When the initial uptake of MoCl5 after the inhibitor butylphosphonic acid (100 Pa; a full layer wherever it stays) on pristine Mo(110) compared to a-HfO2 with a surface OH density of 6.7 per nm² (precursor partial pressure 10 Pa) is calculated with transition-state theory on optB88-vdW//r2SCAN+rVV10 (no better than guessing on published processes) (remark: r2SCAN+rVV10 missed its lab check on sticking probabilities; first steps on ideal surfaces, not a film's selectivity; one patch of a glass that a learned potential made; the limits are for a further step that takes 1 s or no time; this approach missed its lab check on selectivity; uptake on HfO2 may be too high), the lower limit of the common logarithm of the Mo(110)-to-HfO2 uptake-rate ratio at 250 °C is -32.8 and the upper limit of log10 of the uptake rate on Mo(110) over that on HfO2 at 250 °C is 6.0.